DFT results

According to transition-state theory on r2SCAN+rVV10, the reaction Hf(OiPr)4 → C12H27HfO4* + H* (by C-H scission; Hf(OiPr)4 = tetraisopropoxohafnium) at a full inhibitor layer of acetic acid (bound by AcOH → C2H3O2* + ½ H2; 6.7 per nm²), less one molecule per cell, on bare Cu(111) (1.48 nm² cell, gas at 10 Pa) (remark: not checked against measurements; the inhibitors move aside, over an unknown barrier; with estimated vibrations) has a Arrhenius activation energy of the reaction from the adsorbed state (250 °C) of 0.45 eV, a log10 of the prefactor of the reaction from the adsorbed state in s⁻¹ (250 °C) of 12.5, a log10 of the rate constant of the reaction from the adsorbed state in s⁻¹ (250 °C) of 8.1, a log10 of the reverse rate constant in s⁻¹ (250 °C) of 6.4 and a log10 of the reaction probability per collision (250 °C) of -4.1.